{"formula": "the reaction ScCp2Cl* → Sc(cyclo[CCHCHCHCH])CpCl* + H* on Al/Sc-terminated Al3Sc(111) precovered with 10.3 Sc per nm²", "case": "2.03 nm² cell", "xc": "r²SCAN+rVV10//rev-vdW-DF2", "remark": "the same calculation in rev-vdW-DF2 missed its lab check on clean surfaces' barriers; the surface itself rearranges", "transition-state energy relative to the gas-phase reactant [eV]": -3.24}
{"formula": "the reaction Ru(EtCp)(dmpd)* → Ru(dmpd)* + (EtCp)* on Ru(10-15) precovered with 5.9 O per nm²", "case": "1.69 nm² cell, dmpd: 2,4-dimethylpentadienyl", "xc": "RPBE//rev-vdW-DF2", "remark": "the barrier may be far too high, as the path may not begin at the reactant's lowest pose; the layer rearranges into a higher form than its reference, and a lower one may exist; the search may have missed a lower arrangement of the layer", "transition-state energy relative to the gas-phase reactant [eV]": 1.90}
{"formula": "the reaction Si2H6* → 2 SiH3* on Ni/Si-terminated NiSi(111) precovered with 8.6 CO per nm²", "case": "1.16 nm² cell", "xc": "optB88-vdW//rev-vdW-DF2", "remark": "the same calculation in rev-vdW-DF2 missed its lab check on clean surfaces' barriers; the saddle has no imaginary mode on a rigid slab; the surface itself rearranges; the layer rearranges into a higher form than its reference, and a lower one may exist; DFT didn't follow the whole path", "transition-state energy relative to the gas-phase reactant [eV]": 1.68}
{"formula": "surface reaction Al(CH3)2Cl(a) → Al(CH3)Cl(a) + CH3(a) on Al-terminated Al3Ta(110) with I preadsorbed at 5.7 atoms nm⁻²", "case": "1.4 nm² cell", "xc": "RPBE//rev-vdW-DF2", "remark": "the surface itself rearranges; the saddle is mainly another motion than the bond's breaking", "transition-state energy relative to the gas-phase reactant [eV]": 0.81}